LC-ωPBE-D3(BJ)/SMD//B3LYP-D4 run on the aqueous cleavage of the W-O bond of WO2(OH)-OWO2OH (a cluster model of WO3) by acid hydrolysis with H3O⁺, 6 further explicit waters, etchant at 1 mol/L, hydrolysis (remark: this method missed its lab check; the metal has fewer neighbors than in many solids, so may react far more easily than its film; the metal may hold too few waters; ωB97M-V's barriers on metals are below measured ones; forms with a further bridge, which can be much lower, were left out) finished: Gibbs free energy barrier at 25 °C (largest rise from the reactants or any preceding minimum) = 52.6 kJ/mol, log10 of the reaction rate per bond in 1/s from the Eyring equation at 25 °C with 1 M etchant = 3.6
r2SCAN-D4/SMD//B3LYP-D4 run on the aqueous oxidation of the Si-H bond of SiH2(SiH3)-H (a cluster model of silicon) by H2O2 with F⁻, 3 further explicit waters, etchant at 1 mol/L, its parts already together, multistep oxidation (remark: this method missed its lab check) finished: Gibbs free energy barrier at 25 °C (largest rise from the reactants or any preceding minimum) = 81.3 kJ/mol, log10(k_Eyring/s⁻¹) per bond at 25 °C with 1 mol/L pre-associated etchant = -1.4